First-principles data

r²SCAN gives NaIrF6 [R-3] (+1.5% uniaxial strain along [1-100]) a σ (uniaxial, tension positive) of 0.150 GPa.

PBEsol predicts that Sr2FeO2F2 [I4/mmm] (-2.4% uniaxial strain along [110]) (remark: doubtful: two programs disagree under PBEsol) has a σ (uniaxial, tension positive) of -3.247 GPa.

r²SCAN predicts that Ra2LaSbO6 [R-3, No. 148] (-0.75% [11-20] uniaxial strain) has a σ (uniaxial, tension positive) of -1.152 GPa.

r²SCAN predicts that inverse perovskite Ti3InN (+4.5% [001] uniaxial strain) has a σ (uniaxial, tension positive) of 1.678 GPa.